| Crystal | Theory | d(C_ads–Rh_surf), shortest [Å] |
|---|---|---|
| atomic carbon adsorbed on rhodium (111) | rev-vdW-DF2 | 1.89 |